optB88-vdW//rev-vdW-DF2 predicts that the surface reaction C5H5* + O* → cyclo[CCHCHCHCH]* + OH* over Ni(111) (remark: not checked against measurements) has a reaction energy (each species adsorbed separately) of 0.90 eV.

r2SCAN+rVV10//rev-vdW-DF2 predicts that the reaction AlH(N(CH3)2)* → Al(N(CH3)2)* + H* on Al-terminated Al3Ta(110) (remark: this method puts whole depositions too far uphill) has a reaction energy (each species adsorbed separately) of 0.86 eV.